Calculated properties

When a (100) slab of MgBe2Te3 (space group Cmc21, no. 36) (against: water) is calculated with band alignment in G0W0 (on r2SCAN's bands), the G0W0 ionization potential is 6.66 eV, the depth of the G0W0 quasiparticle conduction band edge below the vacuum level is 2.88 eV, the CBM energy above the H⁺/H₂ redox level at pH 7 (G₀W₀) is 1.14 eV, the O₂/H₂O redox energy at pH 7 relative to the G0W0 quasiparticle VBM is 1.40 eV and the lesser of the water reduction and oxidation margins at pH 7 from G_0W_0 band edges of the most stable face is 1.14 eV.
When the (101) surface of weberite-type La3TaO7 (space group Cmcm) is calculated with band alignment in G0W0 (on r2SCAN's bands), the G0W0 ionization potential is 7.06 eV, the depth of the G0W0 quasiparticle conduction band edge below the vacuum level is 1.43 eV, the CBM energy above the H⁺/H₂ redox level at pH 7 (G₀W₀) is 2.59 eV, the O₂/H₂O redox energy at pH 7 relative to the G0W0 quasiparticle VBM is 1.80 eV and the lesser of the water reduction and oxidation margins at pH 7 from G_0W_0 band edges of the most stable face is 1.80 eV.